oxygen interstitial close to the amorphous HfO2/amorphous InGaZnO4 interface, 0.7 Å into the amorphous InGaZnO4 from interface 2, bonded to 1 Hf + 1 In + 1 O at charge +1, bonded to 2 Hf + 1 In at charge -2
functional: hybrid DFT (HSE06)
remark: one site in one model; this method missed its lab check
defect level (+1/0) above EV of a-InGaZnO4: 1.61 eV
depth of the (+1/0) defect level below the conduction band edge of amorphous InGaZnO4: 1.01 eV
defect level (+1/0) above EV of a-HfO2: 1.08 eV
depth of the (+1/0) defect level below the conduction band edge of amorphous HfO2: 4.47 eV

substitutional W on an Ga site near the amorphous Al2O3/amorphous InGaZnO4 interface, 0.6 Å into the amorphous InGaZnO4 from interface 2, at a site bonded to 5 O
functional: hybrid DFT (HSE06)
remark: one site in one model; one charge is only metastable; the glass itself may hold the carrier; an unsure charge correction
defect level (+2/+1) above EV of a-InGaZnO4: 3.30 eV
depth of the (+2/+1) defect level below the conduction band edge of amorphous InGaZnO4: -0.67 eV
defect level (+2/+1) above EV of a-Al2O3: 3.17 eV
depth of the (+2/+1) defect level below the conduction band edge of amorphous Al2O3: 2.27 eV

O vacancy in the vicinity of the a-InGaZnO4/a-SiO2 interface (model no. 2), 3.2 Å into the amorphous InGaZnO4 from interface 1
functional: DFT (r2SCAN)
remark: one site in one model; one charge is only metastable; the glass itself may hold the carrier; the defect moves or rebonds away from this site; an unsure charge correction; a lower structure may be missing; the same calculation in HSE06 missed its lab check
defect level (+2/0) above EV of a-InGaZnO4: 2.23 eV